Simulation summary

Compound & Case & Functional & Remark & Result \\
\hline
gaseous Ni(CO)2(PH3) & name: dicarbonyl(phosphine)nickel & r2SCAN-D4//ωB97X-D3(BJ) & not checked against measurements & adiabatic electron affinity 0.90 eV; anion vertical detachment energy 0.92 eV \\
cassiterite (SnO$_{2}$) & RTA solution of the Boltzmann transport equation at 300 K & PBEsol (partly with r2SCAN force constants) + Boltzmann transport (3- and 4-phonon and isotope scattering) & - & phonon mean free path (below which 10% of the heat is carried) 11 nm; phonon mean free path (below which 50% of the heat is carried) 67 nm; phonon mean free path (below which 90% of the heat is carried) 1100 nm \\
low quartz (SiO$_{2}$) & $\mathrm{Ge_{Si}}$–$\mathrm{B_{Si}}$ center, net charge -1 e & r2SCAN & such values missed their lab check & initial-state O 1s binding-energy shift from the perfect crystal (one atom 0.7 Å from the defect's centre) -1.59 eV; initial-state O 1s binding-energy shift from the perfect crystal (one atom 2.0 Å from the defect's centre) -1.88 eV; initial-state O 1s binding-energy shift from the perfect crystal (one atom 2.4 Å from the defect's centre, the lower in value of 2 sorts there) -1.94 eV; initial-state O 1s binding-energy shift from the perfect crystal (one atom 2.4 Å from the defect's centre, the higher in value of 2 sorts there) -0.78 eV; initial-state O 1s binding-energy shift from the perfect crystal (one atom 2.6 Å from the defect's centre) -1.93 eV; initial-state O 1s binding-energy shift from the perfect crystal (one atom 2.7 Å from the defect's centre) -0.80 eV \\
amorphous indium gallium zinc oxide with an atomic ratio of In:Ga:Zn = 1:2:1 & O atom (bonded to 1 In and 2 Ga; 3.57 Å from the defect) at an O vacancy (charge 0; the missing O was bonded to 1 In and 2 Ga; nearest metals In at 1.6 Å, Ga at 1.7 Å, Ga at 2.9 Å, In at 3.1 Å and Zn at 3.4 Å) & r2SCAN & such values missed their lab check; a learned potential made the glass; includes a lasting rearrangement of the glass & quadrupole coupling C_Q of ¹⁷O 3.52 MHz; field-gradient asymmetry η 0.36 \\